| Compound | Space group | Theory | Calculated band gap [eV] |
|---|---|---|---|
| hexagonal Rh$_2$PdSi$_3$ | P-62m, hexagonal | DFT (r2SCAN) | 0.00 |